compound  symmetry  functional  bulk modulus [GPa]
monoclinic AlCoO3  P2_1/c  r²SCAN+U  264
RbHg2F6  Fm-3m  r2SCAN  68
PbHf(PO4)2  C2/m  r²SCAN+rVV10  73
cubic Ni3Hf3Sb4  I-43d  r²SCAN+rVV10  139
tetragonal NiFeUSi2  P4/nmm  r2SCAN  159
rhombohedral GaNi2Mn2  R-3m  r2SCAN  141
tetragonal Be2Pd2Ni  I4/mmm  r2SCAN  186
orthorhombic Ni4Co2GdSi4  Amm2  r2SCAN  183
orthorhombic NaOH  P2_12_12_1  PBE  23
cubic Ru3VC  Pm-3m  r2SCAN  277
triclinic Os2SbAsTe2  P-1  r2SCAN  133
hexagonal SnCuHf  P6_3/mmc  r2SCAN  128